Calculated properties

At the r2SCAN+rVV10 level, rhombohedral BiGaSe2 (R-3m) shows a B_0 of 64 GPa.
According to r2SCAN, tetragonal MgAl2GeN4(103) surface (I-42m) has a surface formation energy of 2.6 J m-2.
According to r2SCAN with the coupling to phonons, tetragonal Cu5AgBe3Al (P4mm) (spin-orbit: if heavy) has a γ (r2SCAN, with SOC correction if any) of 6.41 mJ/(mol K²).
According to PBEsol, Sr2AgSc2Ge2VO12 (I41/acd) (temperature: 300) has a c-axis lattice thermal conductivity at 300 K (BTE, PBEsol) of 1.38 W/(m·K).
According to r2SCAN, tetragonal Ba2AgSc2Ge2VO12 (I41/acd) has a formation energy per atom of -2.7 eV per atom.
According to HSE06, orthorhombic FePt2SbO8 (Immm) (temperature: 300) has a 4-phonon scattering normalised by total scattering for heat-transporting modes at 300 K (phonon Boltzmann equation, HSE06 hybrid DFT) of 5.4 % and a mean free path above which phonons carry half of the heat at 300 K (Boltzmann transport, HSE06) of 114.7 nm.
At the Boltzmann equation in PET-OMat, on a structure that the potential relaxed and DFT didn't level, orthorhombic BaNd2MgO5 (Immm) (temperature: 300) shows a relative weight of the Wigner coherence term in κ_lat at 300 K (BTE with an ML interatomic potential) of 19.23 %, a 4-phonon scattering normalised by total scattering for heat-transporting modes at 300 K (phonon Boltzmann equation, MLFF) of 18.9 %, a phonon mean-free-path at a normalised accumulated thermal conductivity of 0.5 at 300 K (Peierls–Boltzmann equation, ML interatomic potential) of 3.0 nm, a MLIP lattice thermal conductivity in the a direction at 300 K from the phonon BTE of 3.25 W/(m·K), a κ_ph,b (300 K, MLIP + BTE) of 2.22 W/(m·K) and a MLIP-based BTE lattice thermal conductivity along c at 300 K of 1.72 W/(m·K).
At the PBEsol level, monoclinic Ti7Ta3C8 (Pm) shows a formation energy per atom of -0.8 eV per atom.
According to r2SCAN, monoclinic Ge2O3F2 (C2/c) has a static dielectric constant used in the polaron calculation of 13.1.
At the r2SCAN level, the (100) surface of half-Heusler ScAuSn (F-43m) (remark: may be polar) shows a surface formation energy of 1.5 J m-2.
At the r2SCAN level, orthorhombic Ca2LuInSe4 (Cmmm) shows a B_0 of 49 GPa.
According to r2SCAN+rVV10, trigonal MgS2O6Cl2(0001) surface (P-3) has an E_vac − E_VBM of 8.1 eV.
According to r2SCAN+U+rVV10, monoclinic RbMnZrF7 (C2/m) has a calculated density of 4.09 g/cc.
According to r2SCAN, monoclinic Sr3Mg4Zn2N6 (C2/m) has a calculated density of 4.55 g/cc, an energy above the lowest-energy combination of other phases of 47 meV/atom and an energy of cohesion of 3.66 eV per atom.
According to r2SCAN+rVV10, trigonal CaY3Te3I2 (P3m1) has a calculated density of 5.39 g/cc, an energy above the lowest-energy combination of other phases of 48 meV/atom, an energy of cohesion of 4.47 eV per atom and a density of states at the Fermi energy of 0.48 per eV per atom.
At the r2SCAN level, orthorhombic TlIn3S3 (Pnnm) (temperature: 300) shows a maximum directional lattice thermal conductivity at 300 K from the Boltzmann transport equation with r2SCAN of 1.67 W/(m·K), an isotopically pure average lattice thermal conductivity at 300 K (r2SCAN, BTE) of 1.02 W/(m·K), a r2SCAN BTE 4ph share of heat-carrying phonon scattering at T = 300 K of 13.0 %, a Λ_50 at 300 K (phonon BTE, r2SCAN) of 14.2 nm, a lattice thermal conductivity along the a axis at 300 K from the Boltzmann transport equation with r2SCAN of 0.55 W/(m·K) and a b-axis κ_l at T = 300 K obtained by solving the BTE with the r²SCAN functional of 0.82 W/(m·K).